First-principles data

PBE0-D3(BJ)/SMD//B3LYP-D4 run on aqueous reaction HF + H15FSi10 (SMILES F[SiH]1[SiH]2[SiH2][SiH]3[SiH2][SiH]([SiH2]2)[SiH2][SiH]1[SiH2]3) → H16F2Si10 (SMILES F[SiH](F)[SiH]1[SiH2][SiH]2[SiH2][SiH2][SiH2][SiH]([SiH2]2)[SiH2]1), pure water as a continuum only, non-dissociated solutes at 1 mol/L (remark: checked against only a few measurements; the continuum hydrates HF too weakly) finished: Gibbs free energy of reaction at 25 °C = -68.1 kJ/mol
r2SCAN-D4/SMD//B3LYP-D4 run on solution-phase reaction Si(CH3)(NH2)2(NHSiH3) + HF → SiF(CH3)(NH2)2 + SiH3(NH2) (solvent: water), pure water as a continuum only, non-dissociated solutes at 1 mol/L (remark: checked against only a few measurements; the continuum hydrates HF too weakly) finished: Gibbs free energy of reaction at 25 °C = -90.6 kJ/mol
ωB97M-V/C-PCM//B3LYP-D4 run on the aqueous reaction H2O + GeH3(GeH3) → GeH4 + GeH3(OH), undissociated molecules at 1 mol/L in pure water, no explicit solvent (remark: checked against only a few measurements) finished: Gibbs free energy of reaction at 25 °C = 4.6 kJ/mol
DLPNO-CCSD(T)/CBS//B3LYP-D4 plus ωB97M-V/SMD solvation run on the aqueous reaction H2O2 + H16Si10 (SMILES [SiH2]1[SiH]2[SiH2][SiH]3[SiH2][SiH]1[SiH2][SiH]([SiH2]2)[SiH2]3) → H2O + H16OSi10 (SMILES O[SiH]1[SiH]2[SiH2][SiH]3[SiH2][SiH]([SiH2]2)[SiH2][SiH]1[SiH2]3), undissociated molecules at 1 mol/L in pure water, no explicit solvent (remark: checked against only a few measurements) finished: Gibbs free energy of reaction at 25 °C = -411.4 kJ/mol